DFT results

compound & space group & system & functional & remark & principal ⁵⁵Mn hyperfine value (smallest in size) [MHz] & principal ⁵⁵Mn hyperfine value (middle in size) [MHz] & principal ⁵⁵Mn hyperfine value (largest in size) [MHz] & core-polarization part of the isotropic ⁵⁵Mn hyperfine coupling [MHz] \\
\hline
wurtzite GaN & P63mc & Mn on Ga's site next to Zn on Ga's site, charge -1, spin 2, about Cs symmetry, nucleus: Mn with 4 N at 1.89 to 2.01 Å, part of the defect and with the most spin & hybrid DFT (HSE06) & transition-metal guests' couplings missed their lab check; the orbital term is left out, and may be large & -66.7 & -96.2 & -146 & -237 \\